Compound, Space group, Case, Functional, Remark, Energy relative to the Cm ordering with 56% unlike pairs [meV/atom]
monoclinic Sn₂SiSe₃S, "Cm, no. 8", Cm order with 39% unlike pairs, DFT (LDA), doubtful: it includes the strain energy of another functional's geometry, 5.683